GeSi2 [C2/m], neutral Cu_i center, 36-atom cell
functional: DFT (PBE)
maximum displacement of a host atom from its unrelaxed position: 0.074 angstrom

FeB-type lanthanum monosilicide [Pnma], neutral V_Si center, 32-atom cell
functional: DFT (PBEsol)
maximum displacement of a host atom from its unrelaxed position: 0.096 angstrom

silicon [I4_1/amd], neutral Si_i center, under +1% of biaxial strain in the (001) plane, 32-atom cell
functional: DFT (PBE)
maximum displacement of a host atom from its unrelaxed position: 0.109 angstrom

ordered InSb0.5As0.5 [P-4m2], neutral Cu_i center, 32-atom cell
functional: DFT (PBEsol)
maximum displacement of a host atom from its unrelaxed position: 0.108 angstrom

Al6N5P [P3m1], neutral H_i center, 36-atom cell
functional: DFT (PBEsol)
maximum displacement of a host atom from its unrelaxed position: 0.560 angstrom

C3Hf2Zr [P-3m1], neutral C_i center, 24-atom cell
functional: r2SCAN meta-GGA
maximum displacement of a host atom from its unrelaxed position: 0.306 angstrom

zinc-blende titanium carbide, neutral H_i center, 32-atom cell
functional: DFT-LDA
maximum displacement of a host atom from its unrelaxed position: 0.130 angstrom

GeSi5 [Cm], neutral O_i center, 36-atom cell
functional: r2SCAN meta-GGA
maximum displacement of a host atom from its unrelaxed position: 0.337 angstrom

4H-SiC [P63mc], neutral C interstitial, 72-atom cell
functional: DFT (PBE)
maximum displacement of a host atom from its unrelaxed position: 0.670 angstrom

Ga2PSb [P-4m2], neutral Li interstitial, 32-atom cell
functional: DFT (PBE)
maximum displacement of a host atom from its unrelaxed position: 0.101 angstrom

LiTi3Se6 [P-3m1], neutral N interstitial, 30-atom cell
functional: PBE+D3(BJ)
maximum displacement of a host atom from its unrelaxed position: 0.720 angstrom

nickel gallium sulfide [C2/m], neutral Ga_i center, 28-atom cell
functional: rev-vdW-DF2
maximum displacement of a host atom from its unrelaxed position: 1.915 angstrom

HSeY [P-6m2], neutral Li_i center, 24-atom cell
functional: DFT (PBEsol)
maximum displacement of a host atom from its unrelaxed position: 0.099 angstrom

rock-salt titanium nitride [Fm-3m], neutral H_i center, 32-atom cell
functional: r2SCAN meta-GGA
maximum displacement of a host atom from its unrelaxed position: 0.125 angstrom

InN2Tl [P3m1], neutral N_i center, 32-atom cell
functional: DFT (PBEsol)
maximum displacement of a host atom from its unrelaxed position: 0.537 angstrom

SiTiY [P4/nmm], neutral H_i center, 24-atom cell
functional: DFT (PBE)
maximum displacement of a host atom from its unrelaxed position: 0.071 angstrom

CSi3 [P3m1], neutral C_i center, 36-atom cell
functional: DFT (PBEsol)
remark: doubtful: a reported test of magnetic order or of stability may not show what is said of it
maximum displacement of a host atom from its unrelaxed position: 1.094 angstrom

alpha-quartz germanium dioxide [P3_121], neutral Cu_i center, 27-atom cell
functional: DFT (PBE)
maximum displacement of a host atom from its unrelaxed position: 0.198 angstrom

InAlPAs [R3m], neutral As interstitial, 28-atom cell
functional: DFT (PBEsol)
maximum displacement of a host atom from its unrelaxed position: 1.317 angstrom

LaYNb2O8 [C2], neutral O interstitial, 24-atom cell
functional: DFT (PBEsol)
maximum displacement of a host atom from its unrelaxed position: 0.707 angstrom

PdPtTe4 [P2/m], neutral Pt_i center, 24-atom cell
functional: DFT (PBEsol)
maximum displacement of a host atom from its unrelaxed position: 2.477 angstrom

α-lithium aluminate [R-3m], neutral F_i center, under -0.75% of biaxial strain in the (0001) plane ({111} on the underlying cubic axes), 28-atom cell
functional: DFT (PBEsol)
maximum displacement of a host atom from its unrelaxed position: 0.446 angstrom

MoNbS8W2 [P-6m2], neutral Nb_i center, 36-atom cell
functional: r2SCAN+D3(BJ)
maximum displacement of a host atom from its unrelaxed position: 1.414 angstrom

Al5InSb6 [C222], neutral H_i center, 24-atom cell
functional: DFT (PBEsol)
maximum displacement of a host atom from its unrelaxed position: 0.708 angstrom

Ga3Zr [C2/m], neutral B_i center, 32-atom cell
functional: DFT (PBE)
maximum displacement of a host atom from its unrelaxed position: 0.427 angstrom

C3GeSi4 [Amm2], neutral Ge_Si center (next to 2 C), 32-atom cell
functional: r2SCAN meta-GGA
maximum displacement of a host atom from its unrelaxed position: 0.083 angstrom

PtTe2 [P-3m1], neutral Pt interstitial, 27-atom cell
functional: PBE+D3(BJ)
maximum displacement of a host atom from its unrelaxed position: 0.208 angstrom

CGeSi2 [R3m], neutral O_i center, 28-atom cell
functional: r2SCAN meta-GGA
maximum displacement of a host atom from its unrelaxed position: 0.243 angstrom

tin disulfide [I-42d], neutral H_i center, 30-atom cell
functional: DFT (PBE)
maximum displacement of a host atom from its unrelaxed position: 0.496 angstrom

2H-tungsten diselenide, neutral Li_i center, 24-atom cell
functional: rev-vdW-DF2
maximum displacement of a host atom from its unrelaxed position: 0.095 angstrom

PtPdSi2 [Pmn21], neutral O interstitial, 32-atom cell
functional: DFT-LDA
maximum displacement of a host atom from its unrelaxed position: 0.498 angstrom

TiSiO4 [I-4], neutral Li interstitial, 24-atom cell
functional: DFT (PBE)
maximum displacement of a host atom from its unrelaxed position: 0.486 angstrom